formula; symmetry; method; remark; effective mass of electrons [mₑ]
monoclinic TlPF₄; C2; DFT-PBEsol; -; 1.34
Ca2SiO4; P21/m; DFT (LDA); doubtful; 0.47